DFT results

[RPBE on r²SCAN geometries] Pd substituting for Ru in amorphous Ru50Ti50, avg. over sites (remark: not checked against measurements; a learned potential made the glass; sites were chosen for an easy hop of the host's atom): attractive interaction energy with a neighbouring Ru vacancy (negative if repulsive) = 0.06 eV, migration barrier into a neighboring Ru vacancy = 0.40 eV
[RPBE on r²SCAN geometries] Bi on Ru's site in amorphous Ru80P20, mean over sites (remark: not checked against measurements; a learned potential made the glass; some hops differ from the host atom's; sites were chosen for an easy hop of the host's atom): attractive interaction energy with a neighbouring Ru vacancy (negative if repulsive) = 0.91 eV
[PBEsol on r²SCAN geometries] In on Ru's site in amorphous Ru37Ta37N26, mean over sites (remark: not checked against measurements; a learned potential made the glass; only 1 site gave a value; sites were chosen for an easy hop of the host's atom): attractive interaction energy with a neighbouring Ru vacancy (negative if repulsive) = -0.32 eV